Calculated properties

At the mBEEF level, the (101) surface of BaMg2Bi2 in I4/mmm (4.4 Å film) shows an EA of 3.17 eV.
According to HSE06, Cs2MnI6 in Fm-3m (remark: doubtful: the cell isn't fully relaxed) has a net magnetization of 0.33 μB per atom.
At the HSE06 level, Ba incorporated on the Sr sublattice (8-fold site) in orthorhombic Sr5In3 in Fmmm, no. 69 (site fraction 1/20) shows a near-Fermi-level density of states (DOS, window half-width ≈ 0.4 eV) of 0.807 states/eV per atom.
At the r²SCAN level, Sb incorporated on the Se sublattice (next to 2 Cd and 2 Mg) in triclinic MgCd2SeTe2 in P1, no. 1 (site fraction 1/6) shows an a-axis lattice constant of 4.562 Å, a unit cell dimension b of 9.110 Å, a lattice parameter c of 10.01 Å, an avg. dopant–NN distance (4 neighbors) of 2.821 Å and a relative change in volume per atom of 1.277 %.
According to HSE06, monoclinic Ga3Al3P2As4 in Pm, no. 6 has a computed largest energy gap near the Fermi level of 1.921 eV and a computed electronic gap between occupied and empty levels of 1.921 eV.
According to r²SCAN, Zn incorporated on the Al sublattice in trigonal Ag4Cu3Al in P3m1, no. 156 (site fraction 1/4) has an energy of substitution of 0.01 eV.
At the r²SCAN level, a neutral Al vacancy (site 3 of 3) in MgY2Pd3Al4 in P-4m2 (30-atom cell, from the pure elements) shows a formation energy E_f of 0.66 eV.
According to r²SCAN, tetragonal WRh2 in I41/amd, no. 141 has an atomic volume of 14.3 Å3/atom.
According to r²SCAN, V substituting for W in TaW2 in I4/mmm (1 in 18) has a near-Fermi-level density of states (DOS, window half-width ≈ 0.4 eV) of 0.527 states/eV per atom.
At the HSE06 level, cubic Pu4Sb3P in Pm-3m, no. 221 shows a computed electronic band gap of 0.00 eV.
According to r²SCAN, spinel CdIn2O4 in Fd-3m, no. 227 has an a-axis lattice constant of 9.201 Å. In experiments on it, a = 9.167 Å (spinel).
At the r²SCAN+D3(BJ) level, triclinic Hf2Pt4Se8Te3S in P1, no. 1 (remark: doubtful: it includes the strain energy of another functional's geometry) shows a mixing energy relative to HfPt2Se4Te2 and HfPt2Se4S2 in the Cm structure of 27.76 meV atom⁻¹.
According to r²SCAN+SOC, Al incorporated on the Si sublattice in monoclinic Ba3Ga4Si2 in C2/m, no. 12 (site fraction 1/6) has a near-Fermi-level density of states (DOS, window half-width ≈ 0.4 eV) of 0.434 states/eV per atom.
At the N12 level, a neutral O vacancy (site 1 of 3) in Ba3Fe3Si2TaO14 in P321 (46-atom cell) (remark: not the ground state; doubtful) shows a computed largest energy gap near the Fermi level of 0.241 eV.
At the r²SCAN level, Ga incorporated on the C sublattice (next to 4 Sn) in orthorhombic SnSi3C in Imm2, no. 44 (site fraction 1/10) shows a near-Fermi-level density of states (DOS, window half-width ≈ 0.4 eV) of 0.073 states/eV per atom.
According to PBEsol, Ge incorporated on the Bi sublattice in rhombohedral AmBi in R-3m, no. 166 (site fraction 1/14) has a near-Fermi-level density of states (DOS, window half-width ≈ 0.4 eV) of 2.222 states/eV per atom, a total magnetization of the cell of 0.000 μB and a largest on-site spin moment of 6.311 μB.
According to TM, P substituting for O (site 2 of 2) in MgSeO3 in Pnma (1 in 24) has a total magnetization of the cell of 1 μB and a largest on-site spin moment of 0.319 μB.
According to PET-OMat-S (machine-learned potential), Ag incorporated on the Mg sublattice (12-fold site) in hexagonal Mg2Rh in P-62m, no. 189 (site fraction 1/18) has an energy of substitution of 0.55 eV.
According to r²SCAN, the (110) surface plane of tetragonal Ta3Mn in P4/mmm, no. 123 (slab thickness = 4.4 Å) has a vacuum work function of 4.51 eV.
At the SevenNet-l3i5 (machine-learned potential) level, triclinic Sc13Ag13S2O24 in P-1, no. 2 (short dopant–dopant distance) shows an energy of the pair relative to the two isolated defects of -0.275 eV.
According to optB88-vdW, trigonal ZrPtSe2Te2 in P-3m1, no. 164 has a near-Fermi-level density of states (DOS, window half-width ≈ 0.4 eV) of 0.343 states/eV per atom.
According to HSE06, PdNi5Te8 in F-43m (remark: doubtful: it includes the strain energy of another functional's geometry) has a formation enthalpy of -0.31 eV/atom.
According to HSE06, Na incorporated on the Rb sublattice in trigonal Rb2LiCrBr6 in P-3m1, no. 164 (site fraction 1/6) has a computed largest energy gap near the Fermi level of 3.038 eV, a computed electronic gap between occupied and empty levels of 3.038 eV, a total magnetization of the cell of 9 μB and a largest on-site spin moment of 3.028 μB.
At the mBEEF level, tetragonal Mo8CP3 in P422, no. 89 (remark: doubtful: it includes the strain energy of another functional's geometry) shows a formation enthalpy of -0.09 eV/atom.
At the HSE06 level, rhombohedral La3Ir2 in R-3, no. 148 shows a near-Fermi-level density of states (DOS, window half-width ≈ 0.4 eV) of 0.645 states/eV per atom.
At the PBEsol+DMFT level, tetragonal Fe7Ir in I4/mmm, no. 139 shows a largest persistent d-electron local moment in the paramagnet of 2.209 μB and a maximum instantaneous local moment of a d shell of 2.572 μB.
According to PBEsol, a neutral Ni vacancy in YbNi2 in Fd-3m (24-atom cell) (remark: doubtful) has a near-Fermi-level density of states (DOS, window half-width ≈ 0.4 eV) of 5.027 states/eV per atom.
According to HSE06, triclinic V3W3Mo in P-1, no. 2 has a near-Fermi-level density of states (DOS, window half-width ≈ 0.4 eV) of 0.611 states/eV per atom.
At the r²SCAN level, a neutral In vacancy (site 2 of 2) in Sc5In2GaN8 in Cm (32-atom cell) shows an average displacement of first-nearest-neighbor atoms away from the defect site of 0.063 Å and a maximum change in position of a host atom of 0.134 Å.
At the LDA level, a neutral O vacancy (site 2 of 2) in Mg2ScSbO6 in R3 (40-atom cell, from the pure elements) (remark: doubtful: it includes the strain energy of another functional's geometry) shows a formation energy E_f of 4.83 eV.
According to HSE06, triclinic Mn2ZrSe4 in P-1, no. 2 has a net magnetization of 1.43 μB per atom.
According to PET-MAD-S 1.6 (machine-learned potential), cubic TiTaMoIr in F-43m, no. 216 has a formation enthalpy of -0.61 eV/atom.